Calculated properties

NiCuAl2 [P3m1]; PBEsol; density of states within about 0.2 eV of the Fermi level: 0.417 states/eV per atom; mean Fermi velocity: 5.560 10⁵ m/s; shear modulus (Hill average): 47.13 GPa; Young's modulus (Hill average): 125.5 GPa; elastic constant C11: 177.7 GPa; elastic constant C12: 92.07 GPa